Calculated properties

Formula	Space group	System	Theory	Remark	Result
alpha-aluminium oxide	No. 167	C_O-Hf_Al associate, charge 0, spin 1/2, about C1 symmetry, nucleus: Hf with 5 O at 1.99 to 2.15 Å and 1 C at 2.05 Å, part of the defect, 2.05 Å from the atom with the most spin	DD-PBE0 on HSE06 geometries	-	Voronoi atomic spin population ρ 0.069 electrons
amorphous SiO2 on amorphous InGaZnO4 (model 2)	-	O vacancy with added H (charge +3; 2.4 Å into the amorphous InGaZnO4 from the interface; nearest its centre are H at 0.0 Å, O at 1.0 Å and O at 1.9 Å) in a stack	PBEsol on HSE06 geometries	atoms' shifts narrowly missed their lab check; one small model of the interface; includes a wider rearrangement of the stack; an unsure alignment; atoms move off their sites; the passivant doesn't stay bonded at the defect	initial-state O 1s BE shift due to the defect for the atom with the 3rd highest of 3 distinct values 3.4 Å from its center 0.35 eV; defect-induced initial-state O 1s binding-energy shift for one atom 3.4 Å from the defect center (2nd highest value among 3 site types at that distance) 1.33 eV; defect-induced O 1s core-level binding energy shift (initial-state approximation, single atom at 3.4 Å from the defect centre, highest-valued of 3 groups there) 1.39 eV; defect-induced initial-state O 1s CLS of a single atom at 3.5 Å from the centre of the defect 0.64 eV